trigonal ordered Hf0.5Zr0.5Sb0.5As0.5 [#156]; mBEEF; heat of formation: -0.97 eV per atom
tetragonal ZrGeSi4N8 [#82]; PET-OMat-S (machine-learned potential); heat of formation: -0.89 eV per atom
tetragonal Li2MgGeTe4 [#82]; BEEF-vdW; heat of formation: -0.63 eV per atom
monoclinic NaSnCl3 (sodium trichlorostannate) [#6]; PBEsol; heat of formation: -1.33 eV per atom